With r2SCAN+rVV10, we obtain for the (11-20) surface of hexagonal (P-3m1) La2O3 (with water at a chemical potential of -1.5 eV from a free molecule's energy at 0 K, lowest termination found) (remark: this method missed its lab check) a surface energy of 1.14 J/m².